Formula, Space group, Case, Theory, Remark, Result
"P21/c HfO2 with 3.12% of the cations replaced by Sr, charge-balanced by O vacancies at 1.56% site concentration", -, "lattice-matched to the polar phase's (001) plane under -2% biaxial strain, own minimum-energy orientation, cation disorder from a single Hf31SrO63 SQS", r2SCAN+rVV10, not checked against measurements, shortest pseudocubic lattice parameter 4.922 angstrom; intermediate pseudo-cubic cell parameter 5.138 angstrom; longest pseudocubic axis 5.342 angstrom
amorphous Si3N4 with surface densities of 4.3 NH2 and 4.3 NH per nm², -, "tris(tert-butoxy)(hydroxy)silane adsorbed, 1.16 nm² supercell", optB88-vdW//r2SCAN+rVV10, not checked against measurements; crowded by its periodic images; one patch of a glass that a learned potential made; the slab has a lower form, energy change on adsorption of the intact molecule (negative if bound) -1.69 eV
rutile TiO2 with 1 Pb for Ti and 1 O vacancy in 8 formula units, -, "lowest arrangement found, stress-free, space group Cm, the ideal rutile cell's axes a ≤ b", LDA, "not checked against measurements; the rutile cell is partly reconstructed; the cell is polar, so this may be a frozen ferroelectric's response; undoped rutile TiO2 comes out much too soft; includes local shifts around the defects", ionic polarization P_ion (nominal charges) 26.5 μC/cm²
Bi_ad on free-standing ML h-BN, -, -, r2SCAN+rVV10 with spin–orbit coupling, the conduction band edge is a weakly bound state; its spin or shape changed in this method; such values missed their lab check, transition level ε(1+/0) measured down from the CBM 5.04 eV
the first transition state in the aqueous oxidation of the Si-H bond of Si(OSiH3)(SiH3)(OH)-H (a cluster model of silicon with oxygen) by HO2⁻, -, "3 further explicit waters, etchant at 1 mol/L, multistep oxidation; at this point: Si-O forms", ωB97M-V/SMD//B3LYP-D4, -, Si(central)–H(leaving) Wiberg index 0.81; IAO charge on the central Si atom 1.23 e; intrinsic atomic orbital (IAO) charge of the departing hydrogen -0.26 e; Wiberg bond order (WBO) of the forming silicon–oxygen bond 0.22
gas-phase dissociation SnH3(SMe) → SnH3 + SMe, -, -, CCSD(T)//ωB97X-D3(BJ), not checked against measurements, BDE(0 K) 2.92 eV
3-atom W cluster on TiN(111) terminated by a complete F layer at the positions of the next N layer, -, adsorbed without reacting with the surface, PBEsol, the same calculation in r2SCAN+rVV10 missed its lab check; rests on an intact structure that is metastable against reacting with the surface; an idealized termination, energy of the heaped or upright form less the flat-lying form -0.12 eV
clean (111) surface of copper, -, "reaction Ru(tmm)(CO)3 → Ru(tmm)(CO)2* + CO* (Ru(tmm)(CO)3 = tricarbonyl(trimethylenemethane)ruthenium) at a full inhibitor layer of acetylacetone (enol) (bound by Hacac → C5H7O2* + ½ H2; 2.7 per nm²), 1.48 nm² supercell", r2SCAN+rVV10, "the inhibitors move aside, over an unknown barrier", "Bader atomic charge of the Cu atom taking part in the reaction, at the transition state 0.11 e; Bader atomic charge of the Ru atom taking part in the reaction, at the transition state 0.72 e; Bader atomic charge of the C atom taking part in the reaction, at the transition state 0.55 e"
Pt, Fm-3m, Ni replacing Pt at the coherent twin interface with (111) twin plane, r2SCAN, not checked against measurements, "segregation energy at the site closest to the fault plane (negative = bound) 0.061 eV; minimum segregation energy among sites near the fault, negative if attractive -0.022 eV"
gaseous Ir(acac), -, name: (acetylacetonato)iridium, binary-encounter-Bethe (BEB) theory on Hartree-Fock orbitals with an ωB97M-V threshold, not checked against measurements; Hartree-Fock's electronic state may differ from DFT's, "σ_ion (total, electron impact, 8 eV) 0.327 Å²; σ_ion (total, electron impact, 10 eV) 1.28 Å²; σ_ion (total, electron impact, 12 eV) 2.68 Å²; σ_ion (total, electron impact, 15 eV) 4.67 Å²; σ_ion (total, electron impact, 20 eV) 8.72 Å²; σ_ion (total, electron impact, 30 eV) 14.8 Å²"
transition state in the aqueous oxidation of the Si-H bond of SiH(SiH3)2-H (a cluster model of silicon) by H2SO5, -, "3 further explicit waters, etchant at 1 mol/L, its parts already together, one-step oxidation; at this point: Si-O forms, H-O forms, Si-H breaks, O-O breaks and H transfer", B3LYP-D4/C-PCM, -, Si(central)–H(leaving) bond length 1.586 angstrom; imaginary frequency (absolute value) 774 cm^-1; incipient Si–O bond length 2.945 angstrom; angle between the forming bond and the leaving-group bond 6 degrees
gaseous OsMe, -, name: methylosmium, ωB97X-D3(BJ), -, vibrational zero-point energy 0.901 eV; harmonic frequency of the softest vibrational mode 439 cm^-1; max. harmonic vib. freq. 3120 cm^-1
"gadolinium-doped ZrO2 in the polar Pca2_1 phase, Gd on 6.25% of cation sites with compensating V_O on 1.56% of O sites", -, "(001) film with εxx = εyy = 0% in the film plane, one Zr30Gd2O63 SQS supercell, homogeneous reversal, former spacer layers carrying the polarization afterwards and former polar layers acting as spacers", HSE06 on r2SCAN+rVV10 geometries, not checked against measurements, ΔEsw (switching barrier) 22.5 meV per formula unit
Co_3 on θ-TaN(0001) terminated by 1 ML NH at the next N sites, -, "lowest-energy geometry found, no chemical reaction with the support", PBEsol, the same calculation in r2SCAN+rVV10 missed its lab check; rests on an intact structure that is metastable against reacting with the surface; an idealized termination, "adatom detachment energy (one atom, final state an isolated adatom) 3.05 eV"
reaction Mo(N(CH3)2)4(g) + 8/3 AlH3(N(CH3)3)(g) → Mo(s) + 8/3 AlH2(N(CH3)2)(g) + 8/3 N(CH3)3(g) + HN(CH3)2(g) + 1/2 H2(g) + 1/6 N2(g) + 2/3 CH4(g), -, -, rev-vdW-DF2, "this method missed its lab check, putting depositions too far uphill", "E_elec(products) − E_elec(reactants) -0.65 eV; ΔG_rxn (200 °C, each gas at 1 bar) -3.57 eV; ΔG_rxn (300 °C, each gas at 1 bar) -4.15 eV; ΔG_rxn (400 °C, each gas at 1 bar) -4.72 eV"
Ta2N, P-3m1, "random substitution of tantalum by copper, defect-to-lattice-site ratio 3.0:100, corresponding to 5% of the tantalum positions", PBEsol, -, typical nearest-neighbour Cu–Cu separation 3.77 angstrom; typical nearest-neighbor distance from Cu to N 2.45 angstrom; typical nearest-neighbor distance from Cu to Ta 2.63 angstrom; typical nearest-neighbour N–N separation 3.04 angstrom; typical nearest-neighbor distance from N to Ta 2.15 angstrom; typical nearest-neighbour Ta–Ta separation 2.94 angstrom
wurtzite GaN co-doped with Zn (12.5% of cation sites) and Ti (12.5% of cation sites), -, "unstressed, disorder represented by a single Ga36Zn6Ti6N48 quasirandom cell", HSE06, not checked against measurements, ε⊥(0) relative to c at fixed strain 10.61; static dielectric tensor component ε33 at fixed strain 12.54
gaseous GaC6H13O3 in the saturated vapor over solid Ga2(C4H7O3)2(Me)4 (C4H7O3 has SMILES COC(=O)C(C)[O-]), -, "molecular crystal in the P21/c structure, primitive cell of 2 formula units", r2SCAN+rVV10//rev-vdW-DF2, the same calculation in rev-vdW-DF2 missed its lab check on differences between like compounds; melting and decomposition are ignored, mole fraction x at the 1 Torr vapor-pressure temperature 0.11
bare W(110), -, "Cl atom (in Cl2Mo; bonded to Mo, and to W of the surface; one of 2 alike) of reacted MoOCl4 (split into Cl2Mo (on W), O (on W) and 2 × Cl (on W)), coverage 0.88 per nm²", PBEsol ΔSCF on r2SCAN+rVV10 geometries, "its lab check passed, but had no case like this; other products may be lower", Cl 2p3/2 core-level binding energy relative to EF (calibrated against one experimental peak) 199.03 eV
N_i in a supercell of a-HfO2 between TiN(111) electrode slabs with an added 5.2 O per nm², -, "1.6 Å from the outermost electrode layer at interface 1, areal density 8.6×10¹³ cm⁻²", r2SCAN, one site in one model; the defect moves or rebonds away from this site; includes a wider rearrangement of the stack; the oxide holds a little charge at the Fermi level; only its sign was checked against measurements, shift of the metal/oxide barrier for electrons (positive toward higher effective work function) -0.10 eV
O vacancy with added H near the amorphous HfO2/amorphous InGaZn4O7 interface, -, 1.8 angstroms inside the HfO2 (amorphous) from interface 1, HISS, one site in one model; a metastable level in HSE06; includes a wider rearrangement of the stack; the same calculation in HSE06 missed its lab check, (+2/+1) charge transition level above the a-InGaZn4O7 VBM 1.74 eV
"P42/nmc-phase Hf0.5Zr0.5O2 with 6.25% Y and 3.12% Ge cation substitution, compensated by vacancies on 1.56% of the O sites", -, "unstressed, disorder represented by a single Zr15Hf14Y2GeO63 quasirandom cell", r2SCAN+rVV10, -, V per cation 33.32 Å^3
CuAu-ordered GaAlAs2, P-4m2, "Pb on Ga's site, an ordered alloy", r2SCAN with HSE06 band edges, such peaks were too low in GaN; this method missed its lab check on levels, emission maximum assuming radiative hole capture by a center of charge 0 1.08 eV
surface reaction CH2CC_ads → CH2C_ads + C_ads at the Al-terminated (110) surface of Al3Ti, -, -, harmonic transition-state theory on RPBE//rev-vdW-DF2, the saddle has no imaginary mode on a rigid slab, log10 of the forward rate constant in s⁻¹ at 200 °C 0.5; log10 of the forward rate constant in s⁻¹ at 300 °C 2.7; log10 of the forward rate constant in s⁻¹ at 400 °C 4.1; log10 of the backward rate constant in site⁻¹ s⁻¹ at 300 °C and unit coverages 8.5
"layered hexagonal (held flat) AlN with Sc on 41.7% of the cation sites, with the dopants filling adjacent basal planes in turn", -, "stress-free, Al28Sc20N48 cell", HSE06 on r2SCAN+rVV10 geometries, this method missed its lab check, calculated bandgap energy (counting any defect levels) 3.14 eV
CH3I adsorbed on the Ni (111) facet, -, -, RPBE//rev-vdW-DF2, the same calculation in rev-vdW-DF2 missed its lab check, "energy of adsorption (negative = exothermic) -0.16 eV; energy of formation from CH4(g), HI(g) and H2(g) 0.57 eV"
first transition state in the aqueous oxidation of the Si-H bond of Si(GeH3)(SiH3)(OH)-H (a cluster model of SiGe) by peracetic acid, -, "3 further explicit waters, etchant at 1 mol/L, multistep oxidation; at this point: Si-O forms and 2 H transfers", ωB97M-V/SMD//B3LYP-D4, -, Si(central)–H(leaving) Wiberg index 0.88; IAO charge on the central Si atom 0.74 e; intrinsic atomic orbital (IAO) charge of the departing hydrogen -0.17 e; Wiberg bond order (WBO) of the forming silicon–oxygen bond 0.34
C + Hg system (two neutral atoms in free space), -, "most stable electronic state found, E = 0 for the dissociated atoms", scalar-relativistic CCSD(T), not checked against measurements, interatomic potential energy U(r) at r = 0.2 Å 7569.9 eV; interatomic potential energy U(r) at r = 0.25 Å 4688.3 eV; interatomic potential energy U(r) at r = 0.3 Å 3076.8 eV; interatomic potential energy U(r) at r = 0.35 Å 2079.7 eV; interatomic potential energy U(r) at r = 0.4 Å 1452.0 eV; interatomic potential energy U(r) at r = 0.45 Å 1046.9 eV
rock-salt MgO, -, "diffusion of interstitial fluorine, path: the lowest for long-range travel, charge -1", PBEsol, not checked against measurements, "lowest principal value of the elastic dipole difference, saddle point minus orientation-averaged ground state (positive = expansive) -13.0 eV; ΔP2 (ΔP1 ≤ ΔP2 ≤ ΔP3), principal values of the saddle-point elastic dipole minus the orientation-averaged ground-state dipole, positive = expansive 5.2 eV; largest principal value of the saddle-point elastic dipole tensor relative to the orientationally averaged ground-state dipole tensor (positive for lattice expansion) 14.2 eV"
a-InGaZnO4 (cooling rate 3 K/ps), -, "Zn atom (bonded to 4 O; 3.23 Å from the defect) at an O vacancy holding one H (charge -1; as H on metal; the missing O was bonded to 1 Ga and 3 Zn; nearest metals Zn at 2.0 Å, Ga at 2.0 Å, In at 2.1 Å, Zn at 2.8 Å and Ga at 2.9 Å)", r2SCAN, "not checked against measurements; a learned potential made the glass; metals trap two of the electrons, and in HSE06 such forms are almost never as stable as charge +1; without the cell's charged background, about 0.2 eV higher per unit of positive charge; with the core hole its sign may differ", "Zn 1s binding energy shift without final-state effects, relative to the Zn average in the defect-free film -0.29 eV; Zn 1s binding energy shift without final-state effects, relative to the same atom in the absence of the defect -0.06 eV"
the gas-phase ion-pair formation e⁻ + C5F12 → CF3CFCF2CF2CF3⁺ (rearranged) + F⁻ + e⁻, -, parent molecule: perfluoropentane, PBE0-D3(BJ)//ωB97X-D3(BJ), not checked against measurements, thermochemical threshold Eth(0 K) 10.78 eV
amorphous In-Ga oxide (In:Ga = 1:5), -, "O atom (bonded to 3 Ga; 2.53 Å from the defect) at an O vacancy (charge 0; the missing O was bonded to 3 Ga; nearest metals Ga at 1.5 Å, Ga at 1.6 Å, Ga at 2.3 Å, In at 3.1 Å and Ga at 3.4 Å)", r2SCAN, not checked against measurements; a learned potential made the glass; with the core hole its sign may differ, "O 1s binding energy shift without final-state effects, relative to the O average in the defect-free film 0.01 eV; O 1s binding energy shift without final-state effects, relative to the same atom in the absence of the defect 0.18 eV"